Computed values

| formula | space group | theory | near-Fermi-level density of states (DOS, window half-width ≈ 0.2 eV) [states/eV per atom] |
|---|---|---|---|
| tetragonal Ca3Hg2 | P4/mbm | PBE | 0.814 |